First-principles data

Within r2SCAN, Gd(OH)₂Cl (space group #11) is found to have a Pugh ratio (K/G) of 2.06, a vl of 4.17 km/s, a transverse elastic wave velocity vt of 2.26 km/s, a mean sound velocity vm of 2.52 km/s, a characteristic Debye temperature Θ of 328 K and a theoretical minimum κL of 0.92 W/m-K.